First-principles data

In2Al4AsSb5 [P3m1]
functional: DFT-PBEsol
average volume per atom: 30 A^3/atom